Task: estimate the HSE06 on r2SCAN geometries result for an O atom (bonded to 1 In, 1 Ga and 1 Zn at 1.88 to 2.12 Å) in amorphous InGaZnO_x (In/Ga/Zn molar ratio 2/3/1) (quenched structure 3, no defects) (remark: such values missed their lab check; a learned potential made the glass).
Answer: quadrupole coupling C_Q of ¹⁷O -3.75 MHz

Task: estimate the LAK on r2SCAN geometries result for an O atom (bonded to 4 In; 3.92 Å from the defect) at an O vacancy holding one H (charge +1; as H on metal; the missing O was bonded to 1 In and 3 Zn; nearest metals Zn at 2.0 Å, In at 2.2 Å, Zn at 2.3 Å, In at 3.0 Å and Zn at 3.1 Å) in amorphous indium zinc oxide with an atomic In:Zn ratio of 1:1 (remark: such values missed their lab check; a learned potential made the glass; includes a lasting rearrangement of the glass).
Answer: quadrupole coupling C_Q of ¹⁷O -1.94 MHz

Task: estimate the r²SCAN result for an O atom (bonded to 3 In and 1 Ga at 1.91 to 2.38 Å) in amorphous In-Ga-Zn oxide (In:Ga:Zn = 3:1:1) (defect-free, quenched sample 8) (remark: such values missed their lab check; a learned potential made the glass).
Answer: quadrupole coupling C_Q of ¹⁷O 2.91 MHz and field-gradient asymmetry η 0.87

Q: What does LAK on r2SCAN geometries give for an O atom (bonded to 1 Ga and 3 Zn; 2.70 Å from the defect) at an O vacancy holding one H (charge -1; as H on metal; the missing O was bonded to 2 In and 2 Zn; nearest metals In at 1.7 Å, Zn at 1.9 Å, In at 2.1 Å, Zn at 2.4 Å and Ga at 3.4 Å) in a-InGaZnO4 model prepared by cooling at 3 K/ps (remark: such values missed their lab check; a learned potential made the glass; it may ionize in a larger cell; metals trap two of the electrons, and in HSE06 such forms are almost never as stable as charge +1)?
A: The quadrupole coupling C_Q of ¹⁷O is -2.67 MHz.

Task: estimate the r²SCAN result for an O atom (bonded to 2 Ga and 1 Zn; 2.79 Å from the defect) at an O vacancy holding one H (charge +1; as H on metal; the missing O was bonded to 2 Ga and 2 Zn; nearest metals Ga at 1.7 Å, Ga at 2.2 Å, Zn at 2.5 Å, Zn at 2.5 Å and Zn at 2.9 Å) in amorphous gallium zinc oxide with an atomic Ga:Zn ratio of 2:1 (remark: such values missed their lab check; a learned potential made the glass).
Answer: quadrupole coupling C_Q of ¹⁷O 5.09 MHz and field-gradient asymmetry η 0.28

Q: What does r²SCAN give for an O atom (bonded to 3 Ga; 2.60 Å from the defect) at an O vacancy holding two H (charge 0; as two H on metals; the missing O was bonded to 3 Ga; nearest metals Ga at 1.9 Å, Ga at 2.2 Å, Ga at 2.6 Å, Ga at 2.7 Å and Ga at 2.9 Å) in amorphous Ga2O3 (remark: such values missed their lab check; a learned potential made the glass)?
A: The quadrupole coupling C_Q of ¹⁷O is 5.98 MHz and the field-gradient asymmetry η is 0.21.

Q: What does r²SCAN give for an O atom (bonded to 3 Ga at 1.81 to 1.89 Å) in amorphous In-Ga oxide (In:Ga = 1:5) (defect-free, quenched sample 8) (remark: such values missed their lab check; a learned potential made the glass)?
A: The quadrupole coupling C_Q of ¹⁷O is 4.86 MHz and the field-gradient asymmetry η is 0.52.

Q: What does r²SCAN give for an O atom (bonded to 4 In at 2.09 to 2.37 Å) in amorphous InGaZnO_x (In/Ga/Zn molar ratio 5/1/6) (quenched structure 7, no defects) (remark: such values missed their lab check; a learned potential made the glass)?
A: The quadrupole coupling C_Q of ¹⁷O is 2.91 MHz and the field-gradient asymmetry η is 0.38.

Task: estimate the HSE06 on r2SCAN geometries result for an O atom (bonded to 1 In and 3 Zn at 1.97 to 2.26 Å) in amorphous In-Ga-Zn oxide (In:Ga:Zn = 1:1:4) (defect-free, quenched sample 5) (remark: such values missed their lab check; a learned potential made the glass).
Answer: quadrupole coupling C_Q of ¹⁷O 2.73 MHz

Task: estimate the HSE06 on r2SCAN geometries result for an O atom (bonded to 2 In and 2 Zn; 3.58 Å from the defect) at an O vacancy (charge +2; the missing O was bonded to 1 In and 3 Zn; nearest metals Zn at 1.8 Å, In at 2.5 Å, Zn at 2.5 Å, Zn at 2.6 Å and In at 3.3 Å) in amorphous In-Zn oxide (In:Zn = 1:2) (remark: such values missed their lab check; a learned potential made the glass; includes a lasting rearrangement of the glass).
Answer: quadrupole coupling C_Q of ¹⁷O 3.05 MHz

Q: What does LAK on r2SCAN geometries give for an O atom (bonded to 2 In and 1 Ga; 3.35 Å from the defect) at an O vacancy (charge 0; the missing O was bonded to 3 In and 1 Ga; nearest metals In at 1.7 Å, In at 2.0 Å, Ga at 2.4 Å, In at 2.7 Å and In at 3.6 Å) in amorphous indium gallium oxide with an atomic In:Ga ratio of 3:1 (remark: such values missed their lab check; a learned potential made the glass)?
A: The quadrupole coupling C_Q of ¹⁷O is 4.32 MHz.

Q: What does HSE06 on r2SCAN geometries give for an O atom (bonded to 1 In and 2 Ga; 3.00 Å from the defect) at an O vacancy with one H 2.9 Å away (charge -1; as H on metal; the missing O was bonded to 1 Ga and 2 Zn; the metals nearest to the vacant site are Ga at 1.5 Å, Zn at 1.7 Å, Zn at 1.8 Å, Zn at 2.7 Å and Ga at 3.3 Å) in amorphous InGaZnO_x (In/Ga/Zn molar ratio 1/3/6) (remark: such values missed their lab check; a learned potential made the glass; metals trap two of the electrons, and in HSE06 such forms are almost never as stable as charge +1)?
A: The quadrupole coupling C_Q of ¹⁷O is 5.22 MHz.

Task: estimate the LAK on r2SCAN geometries result for an O atom (bonded to 1 Ga and 2 Zn; 3.18 Å from the defect) at an O vacancy (charge 0; the missing O was bonded to 1 Ga and 3 Zn; nearest metals Zn at 1.6 Å, Ga at 1.6 Å, Zn at 2.4 Å, Zn at 2.4 Å and Ga at 3.2 Å) in amorphous Ga-Zn oxide (Ga:Zn = 1:5) (remark: such values missed their lab check; a learned potential made the glass).
Answer: quadrupole coupling C_Q of ¹⁷O 5.49 MHz

Task: estimate the HSE06 on r2SCAN geometries result for an O atom (bonded to 2 In and 2 Ga; 3.97 Å from the defect) at an O vacancy holding one H (charge -1; as H on metal; the missing O was bonded to 1 In and 3 Zn; nearest metals Zn at 1.7 Å, Zn at 1.9 Å, In at 2.0 Å, Zn at 2.1 Å and Zn at 3.3 Å) in amorphous InGaZnO_x (In/Ga/Zn molar ratio 3/1/2) (remark: such values missed their lab check; a learned potential made the glass; it may ionize in a larger cell; metals trap two of the electrons, and in HSE06 such forms are almost never as stable as charge +1).
Answer: quadrupole coupling C_Q of ¹⁷O 3.83 MHz

Task: estimate the r²SCAN result for an O atom (bonded to 2 In and 1 Ga; 3.12 Å from the defect) at an O vacancy (charge +2; the missing O was bonded to 1 In and 2 Ga; nearest metals Ga at 2.1 Å, In at 2.3 Å, Ga at 2.4 Å, Ga at 3.0 Å and In at 3.5 Å) in amorphous indium gallium oxide with an atomic In:Ga ratio of 1:1 (remark: such values missed their lab check; a learned potential made the glass).
Answer: quadrupole coupling C_Q of ¹⁷O 5.76 MHz and field-gradient asymmetry η 0.27

Q: What does LAK on r2SCAN geometries give for an O atom (neighbours Ga at 1.85 Å (which has 4 O), Ga at 1.90 Å (4 O), Ga at 1.94 Å (3 O); 2.88 Å from the defect) at an O vacancy (charge 0; the missing O was bonded to 2 Ga and 1 Zn; nearest metals Ga at 1.6 Å, Ga at 1.7 Å, Zn at 2.6 Å, Ga at 3.0 Å and Ga at 3.3 Å) in amorphous Ga-Zn oxide (Ga:Zn = 5:1) (remark: such values missed their lab check; a learned potential made the glass)?
A: The quadrupole coupling C_Q of ¹⁷O is 5.14 MHz and the field-gradient asymmetry η is 0.46.

Task: estimate the HSE06 on r2SCAN geometries result for an O atom (bonded to 3 In; 3.86 Å from the defect) at an O vacancy with one H 3.3 Å away (charge -1; as H on metal; the missing O was bonded to 3 In; the metals nearest to the vacant site are In at 1.4 Å, In at 1.9 Å, In at 2.3 Å, In at 3.1 Å and In at 3.8 Å) in amorphous In2O3 (remark: such values missed their lab check; a learned potential made the glass; metals trap two of the electrons, and in HSE06 such forms are almost never as stable as charge +1).
Answer: quadrupole coupling C_Q of ¹⁷O 4.30 MHz

Q: What does HSE06 on r2SCAN geometries give for an O atom (bonded to 2 In and 1 Ga; 3.05 Å from the defect) at an O vacancy (charge 0; the missing O was bonded to 2 Ga and 1 Zn; nearest metals Ga at 1.5 Å, Ga at 1.7 Å, Zn at 2.1 Å, Ga at 3.2 Å and In at 3.5 Å) in amorphous In-Ga-Zn oxide (In:Ga:Zn = 10:1:1) (remark: such values missed their lab check; a learned potential made the glass; it may ionize in a larger cell)?
A: The quadrupole coupling C_Q of ¹⁷O is 4.21 MHz.

Q: What does r²SCAN give for an O atom (bonded to 2 In and 2 Ga; 2.42 Å from the defect) at an O vacancy (charge +2; the missing O was bonded to 1 In, 2 Ga and 1 Zn; nearest metals In at 2.1 Å, Zn at 2.3 Å, Ga at 2.4 Å, Ga at 2.4 Å and In at 2.8 Å) in amorphous InGaZnO_x (In/Ga/Zn molar ratio 1/3/2) (remark: such values missed their lab check; a learned potential made the glass)?
A: The quadrupole coupling C_Q of ¹⁷O is -2.79 MHz and the field-gradient asymmetry η is 0.75.

Q: What does LAK on r2SCAN geometries give for an O atom (bonded to 1 In, 2 Ga and 1 Zn; 2.67 Å from the defect) at interstitial H (charge -1; as H on metal; nearest metals Ga at 1.6 Å, Zn at 2.1 Å, In at 2.8 Å, Zn at 3.0 Å and Zn at 3.2 Å) in amorphous InGaZnO_x (In/Ga/Zn molar ratio 1/2/1) (remark: such values missed their lab check; a learned potential made the glass; usually not the lowest form at this charge)?
A: The quadrupole coupling C_Q of ¹⁷O is 2.95 MHz.

Q: What does LAK on r2SCAN geometries give for an O atom (bonded to 3 In; 3.31 Å from the defect) at an O vacancy with one H 2.4 Å away (charge -1; as H on metal; the missing O was bonded to 1 In, 1 Ga and 2 Zn; the metals nearest to the vacant site are Zn at 1.5 Å, Zn at 1.6 Å, In at 2.0 Å, Ga at 3.0 Å and Ga at 3.6 Å) in amorphous InGaZnO_x (In/Ga/Zn molar ratio 1/1/2) (remark: such values missed their lab check; a learned potential made the glass; it may ionize in a larger cell; metals trap two of the electrons, and in HSE06 such forms are almost never as stable as charge +1; includes a lasting rearrangement of the glass)?
A: The quadrupole coupling C_Q of ¹⁷O is 3.09 MHz.

Q: What does r²SCAN give for an O atom (bonded to 1 In and 2 Zn; 2.51 Å from the defect) at interstitial H (charge -1; as H on metal; nearest metals Ga at 1.6 Å, Zn at 1.8 Å, In at 2.5 Å, Zn at 2.7 Å and Ga at 3.1 Å) in amorphous In-Ga-Zn oxide (In:Ga:Zn = 4:1:1) (remark: such values missed their lab check; a learned potential made the glass; usually not the lowest form at this charge; includes a lasting rearrangement of the glass)?
A: The quadrupole coupling C_Q of ¹⁷O is 4.82 MHz and the field-gradient asymmetry η is 0.13.

Task: estimate the HSE06 on r2SCAN geometries result for an O atom (bonded to 2 In and 1 Ga; 2.65 Å from the defect) at interstitial H (charge -1; as H on metal; nearest metals In at 1.9 Å, In at 1.9 Å, Ga at 2.3 Å, In at 3.2 Å and Ga at 3.3 Å) in amorphous indium gallium oxide with an atomic In:Ga ratio of 2:1 (remark: such values missed their lab check; a learned potential made the glass; usually not the lowest form at this charge).
Answer: quadrupole coupling C_Q of ¹⁷O 4.09 MHz

Task: estimate the LAK on r2SCAN geometries result for an O atom (bonded to 3 In; 3.76 Å from the defect) at an O vacancy holding one H (charge -1; as H on metal; the missing O was bonded to 1 In and 3 Ga; nearest metals Ga at 1.7 Å, Ga at 1.9 Å, Ga at 2.2 Å, In at 2.5 Å and Ga at 3.4 Å) in amorphous indium gallium oxide with an atomic In:Ga ratio of 1:2 (remark: such values missed their lab check; a learned potential made the glass; it may ionize in a larger cell; metals trap two of the electrons, and in HSE06 such forms are almost never as stable as charge +1).
Answer: quadrupole coupling C_Q of ¹⁷O 4.14 MHz